Computed values

Calculations on Hg<sub>3</sub>STe<sub>3</sub>Zn (No. 160) with Stillinger-Weber (force field) yield a volume of 29.9 Å³ per atom.
With LDA, we obtain for CsRbBr2 (P4/mmm) a volume of 33.6 Å³ per atom.
Calculations on LiRh<sub>2</sub>Zr (No. 123) (sheared by +3.6% between the [110] and [001] axes) with HSE12 (remark: without LO-TO splitting) yield a highest zone-center phonon frequency of 455 cm⁻¹.
With LDA, we obtain for Ba<sub>2</sub>Cl<sub>6</sub>Sr (No. 189) (sheared by +1.5% between the [1-100] and [0001] axes) an energy relative to the unstrained cell of 0.439 meV/atom and a shear stress of 0.360 GPa.